Calculated properties

| crystal | space group | system | functional | remark | result |
|---|---|---|---|---|---|
| β-Si3N4(0001) with a mixed termination of 6.0 OH nm⁻² and 6.0 NH nm⁻² | - | etch step (*N)Si(OH)3 + H2O(g) + H2O(g) → *NH + H2O(g) + Si(OH)4(g) (H2O breaking the last Si-N back bond, with a second H2O as the proton's relay; once the site has reacted with 2 H2O), 1.50 nm² cell | transition-state theory on HSE06-D3(BJ)//r2SCAN+rVV10 with a CCSD(T) cluster correction | r2SCAN+rVV10 missed its lab check on barriers; a higher saddle may lie on the way; the reference surface relaxed to a lower form; the surface is metastable, as it has a lower form | log10 of the rate constant in s⁻¹ for reaction from the adsorbed state at 25 °C -24.7; log10 of the rate constant in s⁻¹ for reaction from the adsorbed state at 250 °C -9.7; log10 of the rate constant in s⁻¹ for reaction from the adsorbed state at 600 °C -1.8 |
| reaction Cu(P(CH3)3)Cp(g) + [Al(CH3)2Cl]2(g) → Cu(s) + AlCp(g) + Al(CH3)Cl2(g) + P(CH3)3(g) + 3 CH3(g) | - | - | ωB97M(2) with measured sublimation enthalpies | the same calculation in ωB97M-V missed its lab check | enthalpy of reaction at 298 K 7.64 eV |
| single hydrogen solute atom on a substitutional site 4.6 Å below the (100) surface of tungsten | - | H sits at the side of the vacancy, whose formation is included | rev-vdW-DF2 | this method missed its lab check on pure metals | substitution energy of H for W, H from gaseous ½ H2, W returned to solid W 3.39 eV |
| aq. reaction forming SnF(OH)(CH3)2 plus Sn(OH)3(CH3) from HF plus Sn(OH)(CH3)2(OSn(OH)2(CH3)) | - | undissociated molecules at 1 mol/L in pure water, no explicit solvent | PBE0-D3(BJ)/SMD//B3LYP-D4 | checked against only a few measurements; the continuum hydrates HF too weakly | ΔG of reaction (25 °C) -47.9 kJ mol⁻¹ |
| hexagonal La2O3 | P-3m1 | Zr on La's site next to interstitial O, charge +2, spin 1/2, about C1 symmetry, nucleus: La with 7 O at 2.34 to 2.74 Å, 4.76 Å from the atom with the most spin | r2SCAN on HSE06 geometries | the isotropic part lacks core polarization | ¹³⁹La isotropic hyperfine coupling constant 13.6 MHz; anisotropic ¹³⁹La hyperfine coupling constant b (A∥ = a + 2b) 4.88 MHz |
| gaseous Mo(OOH)F4 | - | - | ωB97X-D3(BJ) | - | permanent dipole moment 2.51 D |
| SiGe (F-43m) with Be on 3.12% of the Si sites (7.3×10²⁰ cm⁻³) | - | ordered alloy, periodic array of neutral dopants, at the undoped r2SCAN lattice, no spin-orbit coupling | TASK on r2SCAN geometries | not checked against measurements | folding-corrected band slope dE/dk at the Fermi surface relative to the undoped band's 0.98; Bloch character of the unfolded band at the Fermi energy 83 %; fraction of the band's weight on beryllium at the Fermi surface 4.1 %; contribution of the replaced host atom to the band at the Fermi surface before doping 1.2 % |
| initially clean Rh(111) after adsorption of 12.1 Br atoms per nm² | - | removal of one surface atom as RhBr3(g), 0.75 nm² cell | RPBE//r2SCAN+rVV10 | not checked against measurements; a rebuilt layer, which a real surface needn't reach; an upper bound; r2SCAN+rVV10's magnetism here may be an artefact | removal energy at the easiest site found, with any ligands taken from the surface 1.05 eV |
| tantalum nitride (Ta4N5) | No. 87 | Nb interstitial (Nb(i)) | DFT-r2SCAN | - | q_Bader(Nb) 1.58 e; local magnetic moment on Nb 0 μB; Ω_rel 7.1 Å³; shortest niobium-nitrogen distance 2.21 Å |
| gallium nitride | - | P–Ca complex (P(N)–Ca(Ga)), charge 0, spin 1/2, about C3v symmetry, nucleus: Ga with 4 N at 1.94 to 1.95 Å, 4.48 Å from the atom with the most spin, mean of 6 alike | PBEsol on HSE06 geometries | - | ⁶⁹Ga quadrupolar coupling constant CQ 3.17 MHz; spin density integrated over the atom's Voronoi cell 0.002 electrons |
| W on Hf's site near the interface of amorphous HfO2 on monolayer WS2 | - | 2.8 Å into the amorphous HfO2 from interface 1, at a site bonded to 6 O, Fermi level at the VBM of monolayer WS2, against bcc W and hcp Hf | HISS | one site in one model; not converged with the cell's size; a hybrid's energy for a metal is a doubtful reference; not checked against measurements | formation energy, charge state +2 1.66 eV; formation energy, charge state +1 3.52 eV; formation energy, charge state 0 6.69 eV |
| θ-aluminum oxide | No. 12 | vacancy–N complex (V(O)–N(O)), charge 0, spin 1/2, on the O site with 3 Al at a mean 1.83 Å and the O site with 4 Al at a mean 1.93 Å, about Cs symmetry, nucleus: O with 3 Al at 1.76 to 1.89 Å, 3.43 Å from the atom with the most spin, mean of 2 alike | PBEsol on HSE06 geometries | this charge is never the stable one | ¹⁷O hyperfine coupling (Axx + Ayy + Azz)/3 -11.3 MHz; A_dip(¹⁷O) (A∥ = A_iso + 2A_dip) -1.98 MHz; ¹⁷O NQCC 3.33 MHz; spin density integrated over the atom's Voronoi cell 0.019 electrons |
| MoO2Br2* → MoOBr2* + O* on Mo(321) precovered with 7.2 CO/nm² | - | 1.11 nm² cell | harmonic transition-state theory on optB88-vdW//rev-vdW-DF2 | the same calculation in rev-vdW-DF2 missed its lab check on clean surfaces' barriers; the layer rearranges into a higher form than its reference, and a lower one may exist; may be too fast, as any rise to the separated fragments isn't counted | base-10 logarithm of the reaction probability per incident gas molecule at 300 °C, if not blocked by the layer 0.0 |
| amorphous Ga2O3 | - | O atom (bonded to 3 Ga; 3.41 Å from the defect) at interstitial H (charge -1; as a hydroxyl; nearest metals Ga at 2.5 Å, Ga at 2.6 Å, Ga at 3.1 Å, Ga at 3.1 Å and Ga at 3.2 Å) | DFT-r2SCAN | not checked against measurements; a learned potential made the glass; metals trap two of the electrons; includes a lasting rearrangement of the glass; without the cell's charged background, about 0.2 eV higher per unit of positive charge; with the core hole its sign may differ | initial-state O 1s core-level shift (CLS) from the mean O binding energy in the defect-free film 0.09 eV; change in the atom's initial-state O 1s binding energy on introducing the defect -0.28 eV |
| Zn2SnO4 (P4122) with 12.5% of the Zn sites occupied by Ti (3.1×10²¹ cm⁻³) | - | periodic array of neutral dopants, site beside 6 O, at the undoped r2SCAN lattice, no spin-orbit coupling | LAK on r2SCAN geometries | the same calculation in HSE06 missed its lab check; dopant states pin the Fermi level, so the carrier count is an estimate | Moss–Burstein shift from rigid-band filling of the pure host to the same electron concentration 1.763 eV; optical mass m_opt of the unperturbed host bands filled to the same electron concentration 0.549 m₀; unscreened plasma energy Ep for an equal density of conduction electrons in the frozen band structure of the undoped crystal 2.57 eV |
| rutile titanium dioxide | No. 136 | Y substitutional on Ti (Y(Ti)), charge 0, spin 1/2, about C1 symmetry, nucleus: Y with 6 O at 2.15 to 2.20 Å, part of the defect, 3.52 Å from the atom with the most spin | r2SCAN on HSE06 geometries | - | spin density integrated over the atom's Voronoi cell 0.000 electrons |